DFT results

HgSnAs2 (#122) / DFT (PBEsol) / lowest optical phonon at the zone centre (negative if imaginary): 21.62 cm⁻¹
ordered Mg0.5Zn0.5Te (#115) / r2SCAN meta-GGA / lowest optical phonon at the zone centre (negative if imaginary): 44.90 cm⁻¹
BaPdZn2 (#166) / DFT (PBEsol) / lowest optical phonon at the zone centre (negative if imaginary): 52.76 cm⁻¹ / resistivity from phonons at 300 K (in the basal plane): 24.59 μΩ cm / resistivity from phonons at 300 K (along c): 90.28 μΩ cm / electron-phonon coupling constant λ: 0.621 / electrons' mean free path at 300 K: 4.724 nm
V4AlMo3 (#69) / r2SCAN meta-GGA / lowest optical phonon at the zone centre (negative if imaginary): 136.6 cm⁻¹
GeSi7 (Cm), -2.4% biaxial strain in the (001) plane / GFN1-xTB (tight binding) / lowest optical phonon at the zone centre (negative if imaginary): 74.17 cm⁻¹
δ-AuSn (P63/mmc) / PET-OMat-S (machine-learned potential) / lowest optical phonon at the zone centre (negative if imaginary): 43.19 cm⁻¹
ordered In0.25Al0.75P0.75As0.25 (#25), pressure: 4.5 GPa / DFT (PBEsol) / lowest optical phonon at the zone centre (negative if imaginary): 65.79 cm⁻¹ / mean electronic relative permittivity: 9.027 / long-wavelength refractive index (mean over directions): 3.004
B2 RhAl (Pm-3m), +2% biaxial strain in the (111) plane, other dimensions held / r2SCAN meta-GGA / lowest optical phonon at the zone centre (negative if imaginary): 255.0 cm⁻¹
Au4SnSb (#99) / MACE-MPA-0 (machine-learned potential) / lowest optical phonon at the zone centre (negative if imaginary): 34.65 cm⁻¹
Mg2CdSc6In3 (C2/m), +2.4% biaxial strain in the (100) plane, other dimensions held / r2SCAN meta-GGA / lowest optical phonon at the zone centre (negative if imaginary): 55.05 cm⁻¹
Rb4RuO4 (#12), sheared by +2.25% between the [100] and [010] axes / DFT (PBEsol) / lowest optical phonon at the zone centre (negative if imaginary): 73.23 cm⁻¹
Ba2ScFeO6 (#225) / DFT (PBEsol) (remark: not the ground state) / lowest optical phonon at the zone centre (negative if imaginary): 129.3 cm⁻¹
La2Ni2Al (#71) / r2SCAN meta-GGA / lowest optical phonon at the zone centre (negative if imaginary): 74.10 cm⁻¹
Ni4MgSb (#12) / r2SCAN meta-GGA / lowest optical phonon at the zone centre (negative if imaginary): -38.95 cm⁻¹
Ca3AlO (Pm-3m), -1% uniaxial strain along [110] / DFT-LDA / lowest optical phonon at the zone centre (negative if imaginary): 145.5 cm⁻¹
WAl5 (#155) / PET-MAD-S 1.6 (machine-learned potential) / lowest optical phonon at the zone centre (negative if imaginary): 154.8 cm⁻¹
Sn2TaSe4Te2 (#12), +0.5% biaxial strain parallel to (001) / r²SCAN+D3(BJ) / lowest optical phonon at the zone centre (negative if imaginary): -51.73 cm⁻¹
Nb2Mn3Ge (R-3m) / MACE-MPA-0 (machine-learned potential) / lowest optical phonon at the zone centre (negative if imaginary): 83.28 cm⁻¹
SrLiBi (P-6m2) / HISS+SOC / lowest optical phonon at the zone centre (negative if imaginary): 75.30 cm⁻¹
TlGe2Sb (#122) / DFT (PBEsol) / lowest optical phonon at the zone centre (negative if imaginary): 24.58 cm⁻¹
ordered FrBa0.5Sr0.5F3 (#225), -1% biaxial strain parallel to (111) / PET-MAD-S 1.6 (machine-learned potential) / lowest optical phonon at the zone centre (negative if imaginary): -41.73 cm⁻¹
ordered BeS0.5Se0.5 (#122), +1.6% uniaxial strain parallel to [100] / DFT (PBEsol) / lowest optical phonon at the zone centre (negative if imaginary): 156.1 cm⁻¹ / mean lattice thermal conductivity at 300 K: 54.32 W/(m K) / lattice thermal conductivity across the c axis at 300 K: 53.21 W/(m K) / lattice thermal conductivity along the c axis at 300 K: 56.53 W/(m K) / mean lattice thermal conductivity at 300 K with a single isotope of each element: 69.20 W/(m K)
CmPd2 (#227) / r2SCAN meta-GGA (remark: not the ground state) / lowest optical phonon at the zone centre (negative if imaginary): 15.15 cm⁻¹
TiWC2 (#160) / r2SCAN meta-GGA / lowest optical phonon at the zone centre (negative if imaginary): 202.7 cm⁻¹
alpha-O (C2/m) / PBEsol+D3(BJ) / lowest optical phonon at the zone centre (negative if imaginary): 77.28 cm⁻¹
SnH3Cl (Cmc21), at 4 GPa / PET-OMAD-S+D3(BJ) (machine-learned potential) / lowest optical phonon at the zone centre (negative if imaginary): 20.91 cm⁻¹
YAuAl2 (#63) / DFT (PBEsol) / lowest optical phonon at the zone centre (negative if imaginary): 80.13 cm⁻¹ / electron-phonon coupling constant λ: 0.225 / electrons' mean free path at 300 K: 12.57 nm
Li2CuSn (#216) / r2SCAN meta-GGA / lowest optical phonon at the zone centre (negative if imaginary): 136.7 cm⁻¹
ordered In0.6Al0.4Sb0.6As0.4 (#160), pressure: 1.5 GPa / PET-OMat-S (machine-learned potential) / lowest optical phonon at the zone centre (negative if imaginary): 25.24 cm⁻¹
Sc2InY3N6 (P-3m1) / PET-OMAD-S+D3(BJ) (machine-learned potential) / lowest optical phonon at the zone centre (negative if imaginary): 79.61 cm⁻¹ / mean lattice thermal conductivity at 300 K: 10.54 W/(m K) / lattice thermal conductivity across the c axis at 300 K: 11.61 W/(m K) / lattice thermal conductivity along the c axis at 300 K: 8.408 W/(m K) / mean lattice thermal conductivity at 300 K with a single isotope of each element: 10.54 W/(m K)
NiAuIn (#74), +1% uniaxial strain parallel to [010] / HSE06 hybrid DFT / lowest optical phonon at the zone centre (negative if imaginary): 28.73 cm⁻¹
NaAlAsH (P63mc), +1% uniaxial strain along [11-20] / r2SCAN meta-GGA / lowest optical phonon at the zone centre (negative if imaginary): 59.30 cm⁻¹ / mean electronic relative permittivity: 5.760 / long-wavelength refractive index (mean over directions): 2.400